Simulation summary

crystal	space group	theory	p-type Fermi-level pinning energy relative to the valence band maximum [eV]	n-type doping limit (E_CBM − E_F) [eV]
Bi12TiO20	I23, cubic	r2SCAN with HSE06 band edges	1.27	0.76
Cu2ZnSiTeS3	Cm	r2SCAN with HSE06 band edges	0.04	1.18